{"compound": "Ce-substituted ZrO2 with the tetragonal P42/nmc structure and an Ce cation fraction of 12.5%", "system": "fully relaxed Zr28Ce4O64 supercell, one special quasi-random structure", "method": "DFT (LDA)", "remark": "the same calculation in r2SCAN+rVV10 missed its lab check", "relative energy with respect to the ferroelectric Pca2_1 phase [meV per formula unit]": -16.1}
{"compound": "clean Cu(111) surface", "system": "(cyclopentadienyl)tris(dimethylamido)hafnium adsorbed on a full inhibitor layer of butyl(dimethylamino)dimethylsilane (bound by SiMe2(nBu)(NMe2) → SiC8H20N* + ½ H2; 1.3 per nm²), lateral cell area: 1.48 nm²", "method": "r2SCAN+rVV10", "remark": "not checked against measurements", "energy change on adsorption of the intact molecule (negative if bound) [eV]": -0.94}
{"compound": "ZrO2", "space_group": "Pca21", "system": "Ni on Zr's site", "method": "r2SCAN with HSE06 band edges", "remark": "less sure for a partly filled d or f shell; the host's gap may be too narrow; this method missed its lab check", "(0/1−) charge transition level above the VBM [eV]": 1.44, "(0/1−) charge transition level below the CBM [eV]": 4.06, "(1−/2−) charge transition level above the VBM [eV]": 1.86, "(1−/2−) charge transition level below the CBM [eV]": 3.64}
{"compound": "[Zn(CHN4)(H2O)5]+ in water", "system": "octahedral, singlet, ligand bound by 1 ring N; ligand, in any protonation state: tetrazolate", "method": "ωB97M-V/SMD//B3LYP-D4 with 12 explicit outer waters", "sum of IAO charges on the outer-shell water molecules [e]": 0.31}